Crystal & Space group & System & observed & Functional & Remark & Result \\
\hline
triclinic Au$_{10}$Zn$_2$Bi & P$\bar{1}$, triclinic & neutral zinc-site vacancy, 26-atom supercell, referenced to the pure elements & - & HSE & doubtful: it includes the strain energy of another functional's geometry & formation energy 0.93 eV \\
NbCoSi & P4/nmm & (001) surface, 18.5 Å film & - & r2SCAN+rVV10 & - & density of states within about 0.2 eV of the Fermi level 0.446 states/eV per atom \\
monoclinic BaPtAuBiSb & P2$_1$/m, monoclinic & - & - & r²SCAN & - & lattice constant a 4.962 Å; lattice constant b 4.885 Å; lattice constant c 10.92 Å; density 10.80 g/cm³; mean distance to the nearest neighbour 2.904 Å; β of the conventional cell 91.68 ° \\
SrPd$_2$Sb$_2$ & - & (100)-cut slab, about 14 Å thick, with nickel in place of the outermost palladium & - & r²SCAN & - & density of states within about 0.2 eV of the Fermi level 0.478 states/eV per atom \\
orthorhombic Ru$_5$Pt$_3$ & Cmm2, orthorhombic & - & - & r²SCAN & - & lattice constant a 5.474 Å; lattice constant b 8.743 Å; lattice constant c 4.734 Å \\
Pb2Sn4S3Se3 & P2/m & - & - & GGA-PBEsol & - & shear modulus (Hill average) 32.18 GPa; Young's modulus (Hill average) 81.36 GPa; Poisson's ratio (Hill average) 0.264; longitudinal speed of sound in a polycrystal 3.902 km/s; transverse speed of sound in a polycrystal 2.209 km/s; elastic Debye temperature 248.0 K \\
monoclinic PbCdSn$_2$Te$_4$ & P2/m, monoclinic & neutral cadmium-site vacancy, 32-atom supercell, referenced to the pure elements & - & PET-OMAD-S (machine-learned potential) & - & formation energy 0.83 eV \\
tetragonal LaIr$_4$B$_4$ & P4$_2$/n, tetragonal & neutral interstitial hydrogen, supercell of 36 atoms & - & GGA-PBEsol & - & density of states within about 0.4 eV of the Fermi level 0.317 states/eV per atom \\
hcp In & - & - & In (phase not stated): density = 7.28 g/cm³ (4.2 K) & GGA-PBEsol & - & lattice constant a 3.307 Å; lattice constant c 5.433 Å; density 7.410 g/cm³; mean distance to the nearest neighbour 3.307 Å; mean distance from In to its 12 nearest neighbours 3.314 Å \\
HfTi2NbN4 & P4mm & neutral Ti vacancy (site 1 of 2), 32-atom cell & - & r2SCAN+SOC & - & density of states within about 0.4 eV of the Fermi level 0.375 states/eV per atom \\
trigonal Ca$_2$TeCl$_2$ & P$\bar{3}$m1, trigonal & selenium on the tellurium site, site fraction 1/6 & - & DFT-LDA & doubtful: it includes the strain energy of another functional's geometry & substitution energy -0.11 eV \\
rhombohedral MgSc$_2$Au$_4$In & R$\bar{3}$m, rhombohedral & - & - & PET-OMAD-S (machine-learned potential) & - & bulk modulus 105 GPa \\
orthorhombic Pt$_2$Cu$_5$Zn & Pbam, orthorhombic & neutral antisite zinc on the platinum sublattice, supercell of 32 atoms & - & r²SCAN & - & density of states within about 0.4 eV of the Fermi level 0.235 states/eV per atom \\
MgI2 & P3m1 & sheet, 2 layers & - & rVV10 & - & electron affinity 3.10 eV \\
BaCuPS4 & I-4 & - & - & GGA-PBEsol & - & volume 25.2 Å³/atom \\
tetragonal Nb$_4$N$_5$ & I4/m, tetragonal & sodium on the niobium site, with 25% sodium & - & r2SCAN-L & - & density of states within about 0.4 eV of the Fermi level 0.185 states/eV per atom \\
tetragonal InGa$_2$Al$_2$P$_5$(100) surface & I$\bar{4}$m2, tetragonal & film thickness 5.9 Å & - & GGA-PBEsol & - & ionization energy 5.27 eV \\
AgCu3Al6 & P3m1 & Si substituting for Al (site 2 of 6), 1 in 18 & - & r2SCAN+SOC & - & density of states within about 0.4 eV of the Fermi level 0.262 states/eV per atom \\
monoclinic Pb$_4$Sn$_4$Se$_2$TeS$_5$ & Pm, monoclinic & - & - & GGA-PBEsol & - & calculated band gap 0.00 eV \\
L12 Ag$_3$In(111) surface & - & film thickness 7.2 Å & - & GGA-PBEsol & doubtful: the k-mesh, or the interpolation on it, may be too coarse & density of states within about 0.2 eV of the Fermi level 0.499 states/eV per atom \\
monoclinic Sb$_2$AsS$_2$ & C2/m, monoclinic & ruthenium on the sulfur site (3-fold site), site fraction 1/12 & - & r2SCAN+rVV10+SOC & doubtful: it includes the strain energy of another functional's geometry & substitution energy 2.77 eV \\
Pt2Al3 & P-3m1 & V substituting for Al (11-fold site), 1 in 27 & - & DFT-LDA & doubtful: it includes the strain energy of another functional's geometry & substitution energy 2.08 eV \\
tetragonal NbFeNi$_2$ & I4/mmm, tetragonal & - & - & GGA-PBEsol & - & formation energy -0.20 eV/atom \\
Al2S3 & Cmc21 & - & - & r2SCAN+rVV10 & - & volume 19.5 Å³/atom \\